Calculated properties

Q: What does r2SCAN meta-GGA give for AgCu7F12 (Im-3)?
A: The ΔHf is -1.6 eV per atom.